Calculated properties

Q: What does HSE06 ΔSCF on r2SCAN geometries give for an O atom (of a hydroxyl; neighbours Zn at 2.19 Å (which has 4 O), In at 2.20 Å (5 O), In at 2.28 Å (6 O); H at 0.971 Å; 0.97 Å from the defect) at an O vacancy holding two H (charge +2; as one H on metal and a hydroxyl; the missing O was bonded to 1 In and 2 Ga; nearest metals Ga at 1.7 Å, In at 2.2 Å, Ga at 2.5 Å, Zn at 3.0 Å and Ga at 3.5 Å) in amorphous InGaZnO4 of low density (5.53 g/cm³) (remark: a learned potential made the glass; without the cell's charged background, about 0.2 eV higher per unit of positive charge)?
A: The O 1s BE shift vs. mean O BE of the defect-free film is 2.05 eV.